Formula & Method & Remark & Cahill-Pohl minimum thermal conductivity at 300 K [W/(m K)] & Cahill-Pohl minimum thermal conductivity at high temperature [W/(m K)] & Longitudinal speed of sound [km/s] & Transverse speed of sound [km/s] \\
\hline
glassy Si$_{23}$Sb$_{21}$Ag$_5$Te$_{51}$ & r²SCAN+rVV10 & a learned potential made the glass; its conductivities tend to be high & 0.27 & 0.27 & 2.39 & 1.30 \\
glassy 76.1HfO$_2$–8.7Ta$_2$O$_5$–15.2SiO$_2$ (mol%) & r²SCAN+rVV10 & a learned potential made the glass & 0.92 & 1.0 & 4.74 & 2.56 \\
amorphous Al70Zr24Si6 oxynitride with 50% N & r²SCAN+rVV10 & a learned potential made the glass & 1.4 & 1.8 & 7.72 & 4.29 \\
glassy Ge$_{15}$In$_{15}$Te$_{70}$ & r²SCAN+rVV10 & a learned potential made the glass; its conductivities tend to be high & 0.25 & 0.25 & 2.33 & 1.26 \\
glassy 69.2Ta$_2$O$_5$–17.8La$_2$O$_3$–13.1SiO$_2$ (mol%) & r²SCAN+rVV10 & a learned potential made the glass & 0.76 & 0.82 & 4.10 & 2.20 \\
glassy 57SnO$_2$-43ZnO (mol%) & r²SCAN+rVV10 & a learned potential made the glass & 0.99 & 1.1 & 5.42 & 2.68 \\
amorphous Ge5Te89Se6 & r²SCAN+rVV10 & a learned potential made the glass; its conductivities tend to be high & 0.22 & 0.22 & 2.11 & 1.12 \\
glassy Si$_{0.52}$La$_{0.25}$Zr$_{0.23}$O$_{1.557}$N$_{0.212}$ & r²SCAN+rVV10 & a learned potential made the glass & 0.97 & 1.1 & 5.42 & 2.93 \\
glassy 38.5Ta$_2$O$_5$–46.2BaO–15.4Al$_2$O$_3$ (mol%) & r²SCAN+rVV10 & a learned potential made the glass & 0.68 & 0.72 & 3.90 & 2.04 \\
glassy 57.3Ta$_2$O$_5$–38.7SiO$_2$–4Al$_2$O$_3$ (mol%) & r²SCAN+rVV10 & a learned potential made the glass & 0.74 & 0.79 & 3.92 & 2.28 \\
amorphous Si15As6Se79 & r²SCAN+rVV10 & a learned potential made the glass; its conductivities tend to be high & 0.24 & 0.24 & 2.07 & 1.11 \\
glassy 50.4B$_2$O$_3$–49.6CaO (mol%) & r²SCAN+rVV10 & a learned potential made the glass & 1.1 & 1.4 & 6.06 & 3.17 \\
glassy 54Al$_2$O$_3$–46La$_2$O$_3$ (mol%) & r²SCAN+rVV10 & a learned potential made the glass & 0.93 & 1.0 & 5.34 & 2.78 \\
glassy Y$_{0.38}$Al$_{0.34}$Hf$_{0.28}$O$_{0.753}$N$_{0.591}$ & r²SCAN+rVV10 & a learned potential made the glass & 1.0 & 1.1 & 5.55 & 2.99 \\
amorphous La61Ti39 oxide & r²SCAN+rVV10 & a learned potential made the glass & 0.85 & 0.94 & 4.98 & 2.52 \\
glassy 54Ta$_2$O$_5$–46Nb$_2$O$_5$ (mol%) & r²SCAN+rVV10 & a learned potential made the glass; the cells have voids & 0.71 & 0.76 & 3.94 & 2.19 \\
glassy 55SiO$_2$–36CaO–9MgO (mol%) & r²SCAN+rVV10 & a learned potential made the glass & 1.0 & 1.2 & 5.82 & 3.22 \\
glassy 65Ta$_2$O$_5$–35Al$_2$O$_3$ (mol%) & r²SCAN+rVV10 & a learned potential made the glass & 0.85 & 0.92 & 4.38 & 2.43 \\
glassy C$_{60}$H$_{23}$Si$_9$O$_8$ (2.259 g/cc) & r²SCAN+rVV10 & a learned potential made the glass & 1.8 & 2.8 & 9.77 & 5.55 \\
amorphous Ge8Sb8Te84 & r²SCAN+rVV10 & a learned potential made the glass; its conductivities tend to be high & 0.23 & 0.23 & 2.18 & 1.16 \\
amorphous Si82N18 at 2.577 g/cm³ & r²SCAN+rVV10 & a learned potential made the glass & 1.2 & 1.5 & 8.28 & 4.71 \\
glassy C$_{65}$H$_{22}$Si$_{13}$ (2.106 g/cc) & r²SCAN+rVV10 & a learned potential made the glass & 1.7 & 2.6 & 9.61 & 5.54 \\
glassy Si$_{43}$N$_{29}$H$_{28}$ (2.331 g/cc) & r²SCAN+rVV10 & a learned potential made the glass & 1.4 & 1.8 & 7.85 & 4.47 \\
amorphous Hf67La33 oxynitride with 36% N & r²SCAN+rVV10 & a learned potential made the glass & 0.79 & 0.86 & 4.51 & 2.33 \\
glassy Si$_{45}$C$_{23}$H$_{21}$N$_{11}$ (2.408 g/cc) & r²SCAN+rVV10 & a learned potential made the glass & 1.5 & 2.1 & 8.72 & 5.32 \\
glassy Si$_{34}$Se$_{37}$Te$_{29}$ & r²SCAN+rVV10 & a learned potential made the glass; its conductivities tend to be high & 0.25 & 0.25 & 2.25 & 1.24 \\
amorphous Zn74Al18Sn8 oxide & r²SCAN+rVV10 & a learned potential made the glass & 0.98 & 1.1 & 5.29 & 2.70 \\
glassy 20.5Al$_2$O$_3$–37.3GeO$_2$–36.1SiO$_2$–6SrO (mol%) & r²SCAN+rVV10 & a learned potential made the glass & 0.99 & 1.1 & 5.30 & 3.05 \\
amorphous Si33Ge32S35 & r²SCAN+rVV10 & a learned potential made the glass; its conductivities tend to be high & 0.62 & 0.66 & 4.48 & 2.63 \\
glassy 43.8B$_2$O$_3$–21.5P$_2$O$_5$–34.7SiO$_2$ (mol%) & r²SCAN+rVV10 & a learned potential made the glass & 0.98 & 1.1 & 4.98 & 2.93 \\
amorphous B40N29C26H5 at 2.965 g/cm³ & r²SCAN+rVV10 & a learned potential made the glass; the glass is under strong stress & 1.9 & 4.8 & 13.8 & 8.14 \\
glassy Ag$_5$Se$_{95}$ & r²SCAN+rVV10 & a learned potential made the glass; its conductivities tend to be high & 0.25 & 0.26 & 2.12 & 1.14 \\